## W-site Sc in free-standing 2H-WSe2 single layer
dielectric-dependent range-separated hybrid r2SCAN results
remark: such values missed their lab check
(0/+) CTL above the VBM: 0.19 eV
(0/+) CTL below the CBM: 2.39 eV
(+1/0) charge transition level relative to the vacuum level: -5.58 eV
(−/0) CTL above the VBM: 1.18 eV
(−/0) CTL below the CBM: 1.40 eV
(0/-1) charge transition level relative to the vacuum level: -4.59 eV

## GaN, N_{Ga} center, spin-polarized, total moment 0 μB at charge state +2 and 1 μB at charge state +1, not the lowest-energy structure but a metastable one at charge state +1
HSE06 hybrid DFT results
(+/2+) CTL above the VBM: 1.03 eV
(+/2+) CTL below the CBM: 2.19 eV

## 4H-SiC, B_{i} center, spin-polarized, total moment 0 μB at charge state +3 and 1 μB at charge state +2, not the lowest-energy structure but a metastable one at charge state +3
HISS results
remark: this method missed its lab check
(2+/3+) CTL above the VBM: 1.05 eV
(2+/3+) CTL below the CBM: 2.63 eV

## rutile TiO2 (P42/mnm), Li on Ti's site
DD-RSH-CAM results
(0/+) CTL above the VBM: 0.95 eV
(0/+) CTL below the CBM: 3.14 eV

## InGaZnO4 (P2/m), Au on Ga's site, with its cations ordered, in its lowest form at each charge
r2SCAN meta-GGA results
remark: not checked against measurements
(−/0) CTL above the VBM: 1.66 eV
dε(0/-1)/dP, referenced to the VBM: 9 meV/GPa
pressure coefficient of EC − ε(0/-1): 11 meV/GPa

## MgO, Co_{Mg} center
r2SCAN with HSE06 band edges results
remark: less sure for a partly filled d or f shell; the host's gap may be too narrow; this method missed its lab check
(+/2+) CTL above the VBM: 0.70 eV
(+/2+) CTL below the CBM: 5.84 eV
(0/+) CTL above the VBM: 2.47 eV
(0/+) CTL below the CBM: 4.07 eV
(−/0) CTL above the VBM: 4.84 eV
(−/0) CTL below the CBM: 1.70 eV

## adatom of F on free-standing puckered monolayer GeS
dielectric-dependent range-separated hybrid r2SCAN results
remark: such values missed their lab check
(−/+) CTL above the VBM: 1.60 eV
(−/+) CTL below the CBM: 1.86 eV
(+1/-1) charge transition level relative to the vacuum level: -4.55 eV

## Hf-site Sn in free-standing 1T-HfSe2 single layer
HSE06 hybrid DFT results
remark: a charge is only barely stable; such values missed their lab check
(2−/−) CTL above the VBM: 1.34 eV
(2−/−) CTL below the CBM: 0.02 eV
(-1/-2) charge transition level relative to the vacuum level: -4.79 eV

## o-HfO2 (No. 29), Ta_{Hf} center, net magnetization 2 μB (q = -1), 1 μB (q = -2)
HISS results
remark: one charge is never the lowest (negative U); this method missed its lab check
(2−/−) CTL above the VBM: 6.33 eV
(2−/−) CTL below the CBM: 0.64 eV

## ordered In0.125Al0.875N (No. 8), As_{i} center, alloy with an ordered atomic arrangement
HSE06 hybrid DFT results
remark: a lower state may be missing; the guest may have taken a host atom's site; an unsure finite-size correction; the host's gap may be too narrow; this method missed its lab check
(3+/5+) CTL above the VBM: 1.36 eV
(3+/5+) CTL below the CBM: 3.19 eV

## tetragonal GeO2, W_{Ge} center, most stable geometry for each charge state
HSE06 hybrid DFT results
remark: not checked against measurements
(+/2+) CTL above the VBM: 1.51 eV
dε(+2/+1)/dP, referenced to the VBM: -8 meV/GPa
pressure coefficient of EC − ε(+2/+1): 61 meV/GPa

## one S adatom on the Se-terminated face of free-standing Janus WSSe monolayer (2H phase)
r2SCAN+rVV10 + SOC results
remark: the same atoms are lower as another defect; such values missed their lab check
(−/0) CTL above the VBM: 1.88 eV
(−/0) CTL below the CBM: -0.30 eV
(0/-1) charge transition level relative to the vacuum level: -3.54 eV

## CuAu-I ordered In0.5Ga0.5As, Pt_{Ga} center, net magnetization 1 μB (q = 0), 0 μB (q = -1)
HSE06 hybrid DFT results
(−/0) CTL above the VBM: 0.50 eV
(−/0) CTL below the CBM: 0.13 eV

## O at an interstitial site in amorphous In-Ga oxide (In:Ga = 1:2 at. ratio), at a site where it rests at charge 0 as a peroxide ion, with O bonded to Ga at 2.01 Å, Ga at 2.10 Å, In at 2.45 Å, and O bonded to Ga at 1.94 Å, In at 2.33 Å
HSE06 hybrid DFT results
remark: a learned potential made the glass; not checked against measurements, and a related check on crystals missed; one site in one model
(2−/0) CTL above the VBM: 1.80 eV

## S-site Si in free-standing 1T-HfS2 single layer
r2SCAN+rVV10 results
remark: such values missed their lab check
(−/0) CTL above the VBM: 1.30 eV
(−/0) CTL below the CBM: 0.33 eV
(0/-1) charge transition level relative to the vacuum level: -5.41 eV
(2−/−) CTL above the VBM: 1.73 eV
(2−/−) CTL below the CBM: -0.11 eV
(-1/-2) charge transition level relative to the vacuum level: -4.98 eV

## ZnO, Sn_{Zn} center, most stable geometry for each charge state
HSEsol results
remark: not checked against measurements
(+/2+) CTL above the VBM: 1.92 eV
dε(+2/+1)/dP, referenced to the VBM: 5 meV/GPa
pressure coefficient of EC − ε(+2/+1): 10 meV/GPa

## ordered Hf0.5Zr0.5O2 (No. 65), B_{Zr} center
HSE06 hybrid DFT results
remark: the host's gap may be too narrow; not checked against measurements
(−/3+) CTL above the VBM: 1.09 eV
(−/3+) CTL below the CBM: 4.23 eV

## Pt_Mo–H_ad defect pair in a free-standing trigonal-prismatic (2H) MoS2 monolayer
dielectric-dependent range-separated hybrid r2SCAN results
remark: such values missed their lab check
(−/0) CTL above the VBM: 1.88 eV
(−/0) CTL below the CBM: 0.87 eV
(0/-1) charge transition level relative to the vacuum level: -4.78 eV

## diamond cubic Si (Fd-3m), Al on Si's site next to a vacancy of Si, net spin 0 μB at charge +1 and 1 μB at charge 0
r2SCAN meta-GGA results
remark: this method missed its lab check
(0/+) CTL above the VBM: 0.02 eV
(0/+) CTL below the CBM: 0.75 eV

## Cu2O (No. 224), Cr_{Cu} center
HSE06 hybrid DFT results
remark: spin-orbit coupling matters here, and is left out; less sure for a partly filled d or f shell; this method missed its lab check
(0/+) CTL above the VBM: 0.80 eV
(0/+) CTL below the CBM: 1.23 eV

## α-quartz SiO2 (No. 154), Pd_{Si} center
r2SCAN with HSE06 band edges results
remark: less sure for a partly filled d or f shell; an unsure finite-size correction; the host's gap may be too narrow
(3−/2−) CTL above the VBM: 7.19 eV
(3−/2−) CTL below the CBM: 0.60 eV
(4−/3−) CTL above the VBM: 7.48 eV
(4−/3−) CTL below the CBM: 0.31 eV

## corundum (Al2O3), V_{O}–F_{O} pair, most stable geometry for each charge state
DD-r2SCAN results
remark: its two charges lie on unlike sites or axes; not checked against measurements
(0/+) CTL above the VBM: 7.98 eV
dε(+1/0)/dP, referenced to the VBM: 21 meV/GPa
pressure coefficient of EC − ε(+1/0): 29 meV/GPa

## beta-Si3N4, Zn_{Si} center, most stable geometry for each charge state
r2SCAN meta-GGA results
remark: not checked against measurements
(2−/−) CTL above the VBM: 1.01 eV
dε(-1/-2)/dP, referenced to the VBM: 3 meV/GPa
pressure coefficient of EC − ε(-1/-2): 11 meV/GPa

## Ag on B's site in free-standing monolayer h-BN
HSE06 hybrid DFT results
remark: such values missed their lab check
(0/+) CTL above the VBM: -0.35 eV
(+1/0) charge transition level relative to the vacuum level: -6.92 eV
(−/0) CTL above the VBM: 3.22 eV
(0/-1) charge transition level relative to the vacuum level: -3.35 eV
(2−/−) CTL above the VBM: 5.69 eV
(-1/-2) charge transition level relative to the vacuum level: -0.87 eV

## a vacancy of S beside a vacancy of S in the same plane in free-standing monolayer 1T-SnS2
HSE06 hybrid DFT results
remark: the same atoms are lower as another defect; such values missed their lab check
(0/+) CTL above the VBM: 1.54 eV
(0/+) CTL below the CBM: 0.99 eV
(+1/0) charge transition level relative to the vacuum level: -5.91 eV
(−/0) CTL above the VBM: 2.55 eV
(−/0) CTL below the CBM: -0.02 eV
(0/-1) charge transition level relative to the vacuum level: -4.89 eV

## β-Ga2O3, Cr_{Ga} center, Ga site, CN = 4 (O), d_avg = 1.84 Å, M = 1 μB (q = +2), 2 μB (q = +1), metastable at q = +1
HISS results
remark: this method missed its lab check
(+/2+) CTL above the VBM: 1.23 eV
(+/2+) CTL below the CBM: 4.16 eV

## zinc blende CdS (No. 216), As_{S} center
G0W0@r2SCAN + r2SCAN relaxation energies results
remark: a charge may not be stable; may be too deep; not converged with the cell's size; not checked against measurements
(2+/3+) CTL above the VBM: 0.54 eV

## Se-site Ge in free-standing 1T-PtSe2 single layer
r2SCAN+rVV10 results
remark: an unsure charge correction; such values missed their lab check
(2−/−) CTL above the VBM: 2.19 eV
(2−/−) CTL below the CBM: -0.61 eV
(-1/-2) charge transition level relative to the vacuum level: -3.76 eV

## tetragonal BaTiO3, Si_{Ba} center
G0W0@r2SCAN + r2SCAN relaxation energies results
remark: the perfect host is probably unstable at 0 K; the host's gap is unsure; not converged with the cell's size; not checked against measurements
(0/+) CTL above the VBM: 3.25 eV

## AlN, V_{Al}–Hf_{Al} pair, most stable geometry for each charge state
DD-r2SCAN results
remark: not checked against measurements
(2−/−) CTL above the VBM: 3.06 eV
dε(-1/-2)/dP, referenced to the VBM: 3 meV/GPa
pressure coefficient of EC − ε(-1/-2): 40 meV/GPa

## monoclinic ZrO2, Si_{Zr} center
G0W0@r2SCAN + r2SCAN relaxation energies results
remark: the host's gap may be too narrow; not converged with the cell's size; not checked against measurements
(2−/−) CTL above the VBM: 5.06 eV

## ordered PbZr0.5Ti0.5O3 (No. 160), Mo_{Zr} center
r2SCAN with HSE06 band edges results
remark: less sure for a partly filled d or f shell; a charge may not be stable; the host's gap is unsure
(+/2+) CTL above the VBM: 2.43 eV
(+/2+) CTL below the CBM: 1.45 eV
(0/+) CTL above the VBM: 2.62 eV
(0/+) CTL below the CBM: 1.25 eV
(−/0) CTL above the VBM: 2.65 eV
(−/0) CTL below the CBM: 1.23 eV